Computed values

Q: What does DFT (r2SCAN) give for TiTeH2 (Cm)?
A: The volumetric mass density is 6.058 g/cm^3, the mean nearest-neighbour distance is 2.143 Å and the mean bond length at the Ti site for 6-fold coordination is 2.030 Å.